First-principles data

ZrAgAl (space group P-62m); PET-OMAD-S (machine-learned potential); volume: 18.3 Å³ per atom
ScGe2(100) slab (space group Cmcm, #63), t_film = 7.7 Å; DFT (PBEsol); electron work function: 3.32 eV
Ga4AlP5 (space group R3m), (11-20) surface, 7.7 Å film; DFT (PBEsol); electron affinity (EA): 4.30 eV
Sn2Ge3 (space group C2, #5), Mn_Sn (next to 2 Ge and 2 Sn), 1 out of 12; PET-OMat-S (machine-learned potential); substitution energy E_sub: 1.46 eV